DFT results

Calculations on the Pt_Zn defect in MgZnO2 (No. 26) (ordered phase of the alloy) with HSE06 yield a Pt–O nearest-neighbour bond length for charge -1 of 2.02 Å, an off-center displacement of Pt (charge state -1) of 0.70 Å, a Pt–O nearest-neighbour bond length for charge -2 of 2.03 Å and an off-center displacement of Pt (charge state -2) of 0.92 Å.